Calculated properties

(111)-oriented SrTiO3/SrZrO3 perovskite superlattice, period of 3 + 1 cation planes, relaxed to zero stress
functional: LDA
remark: not checked against measurements
energy relative to 0.75 perovskite SrTiO3 + 0.25 perovskite SrZrO3: 65.2 meV per formula unit